With PBE+D3(BJ), we obtain for a neutral vacancy on the Se sublattice (site 1 of 2) in Bi3 Sb1 Se2 Te4 (Cm) (vs. pure elements, 30 atoms/cell) an energy of formation of 1.67 eV. Calculations on a neutral vacancy on the Si sublattice (site 4 of 6) in C1 Ge1 Si2 (P3m1) (vs. pure elements, 36 atoms/cell) with GGA-PBEsol (remark: doubtful) yield an energy of formation of -1.29 eV. With r²SCAN, we obtain for a neutral Se-on-S antisite in Pb4 S1 Se3 (P4/mmm) (vs. pure elements, 32 atoms/cell) an energy of formation of -0.07 eV. Calculations on a neutral Nb-on-Mo antisite (site 3 of 3) in Mo3 Nb1 S8 (Pmm2) (vs. pure elements, 24 atoms/cell) with GGA-PBE (remark: doubtful: it includes the strain energy of another functional's geometry) yield an energy of formation of -0.42 eV. Calculations on a neutral Ta vacancy (site 1 of 2) in Ta2WMoP4 (Amm2) (24-atom cell, from the pure elements) with r²SCAN+D3(BJ)-ATM (remark: doubtful: it includes the strain energy of another functional's geometry) yield an energy of formation of 3.70 eV. With revPBE, we obtain for a neutral Se vacancy (3-fold site) in a sheet of Sb2Se2Te (under +1.5% of biaxial strain in its plane, 35-atom cell, from the pure elements) (remark: doubtful: it includes the strain energy of another functional's geometry) an energy of formation of 1.66 eV. Calculations on a neutral vacancy on the Na sublattice in Na1 O2 Ti1 (R3m) (vs. pure elements, 28 atoms/cell) with GGA-PBEsol yield an energy of formation of -0.07 eV. With PET-OMat-S (machine-learned potential), we obtain for a neutral In-on-P antisite in In3GaP4 (P-43m) (32-atom cell, from the pure elements) an energy of formation of 2.43 eV. With GGA-PBE, we obtain for neutral Li at an interstitial site in silica (Pna2_1) (Si-rich environment, 24 atoms per supercell) an energy of formation of 1.46 eV. Calculations on a neutral Pt-on-Se antisite in Pt1 Se1 Te1 (P3m1) (vs. pure elements, 27 atoms/cell) with GGA-PBE (remark: doubtful: it includes the strain energy of another functional's geometry) yield an energy of formation of 0.44 eV. Calculations on a neutral vacancy on the F sublattice in ReO3-type aluminum fluoride (F-rich environment, 32 atoms per supercell) with GGA-PBEsol yield an energy of formation of 6.88 eV. With PET-OMat-S (machine-learned potential), we obtain for a neutral Si-on-C antisite (next to 3 Ge and 1 Si) in C2 Ge3 Si3 (P3m1) (vs. pure elements, 32 atoms/cell) an energy of formation of 0.07 eV. Calculations on a neutral Hf vacancy in TaNb2HfC3 (R3m) (28-atom cell, from the pure elements) with r²SCAN+SOC (remark: doubtful: it includes the strain energy of another functional's geometry) yield an energy of formation of 3.97 eV. Calculations on a neutral Se-on-Te antisite in TiSeTe (P-3m1) (under +1% of biaxial strain in the (0001) plane (on the ordered crystal's own axes), 24-atom cell, from the pure elements) with PET-OMAD-S (machine-learned potential) (remark: doubtful: it includes the strain energy of another functional's geometry) yield an energy of formation of -0.53 eV. Calculations on a neutral P-on-Mo antisite in MoNiP (P-62m) (27-atom cell, from the pure elements) with r²SCAN+SOC (remark: doubtful: it includes the strain energy of another functional's geometry) yield an energy of formation of 2.46 eV. With rVV10, we obtain for a neutral Se-on-S antisite (site 1 of 3) in Mo4 S3 Se5 (P1) (vs. pure elements, 24 atoms/cell) (remark: doubtful: it includes the strain energy of another functional's geometry) an energy of formation of 0.65 eV. With LDA, we obtain for a neutral Te-on-Se antisite (next to 3 Bi and 3 Sb) in a sheet of Bi2 Sb2 Se3 Te3 (vs. pure elements, 20 atoms/cell) (remark: doubtful: it includes the strain energy of another functional's geometry) an energy of formation of 0.38 eV. With GGA-PBEsol, we obtain for a neutral Pd vacancy in Heusler LiPd2Ga (Fm-3m) (32-atom cell, from the pure elements) an energy of formation of 1.48 eV. Calculations on a neutral vacancy on the Co sublattice (next to 12 Co) in Co3 Ir1 (P-6m2) (Co-rich environment, 36 atoms per supercell) with GGA-PBEsol yield an energy of formation of 2.36 eV. Calculations on a neutral Ga-on-P antisite in Ga1 In1 P1 Sb1 (Pmm2) (biaxial ε_∥ = -1.6%, (001) plane in the ordered lattice's basis, cell size 32 atoms, μ_i at pure-element values) with GGA-PBE (remark: doubtful) yield an energy of formation of 1.09 eV. Calculations on a neutral vacancy on the Ga sublattice in calcite-type gallium borate (vs. pure elements, 40 atoms/cell) with MACE-MPA-0 (machine-learned potential) yield an energy of formation of 9.38 eV. Calculations on a neutral vacancy on the N sublattice (next to 3 Si and 1 Zn) in zinc silicon nitride (R3m) (biaxial ε_∥ = -1.2%, (0001) plane in the ordered lattice's basis, cell size 28 atoms, μ_i at pure-element values) with SevenNet-0 (machine-learned potential) yield an energy of formation of 4.20 eV. With PBE+D3(BJ), we obtain for a neutral Pt vacancy (next to 2 S, 3 Se and 1 Te) in Pt2SSe2Te (Pm) (24-atom cell, from the pure elements) an energy of formation of 1.88 eV. Calculations on a neutral In vacancy (site 2 of 2) in In2GaSb3 (P3m1) (24-atom cell, from the pure elements) with GGA-PBEsol yield an energy of formation of 2.13 eV.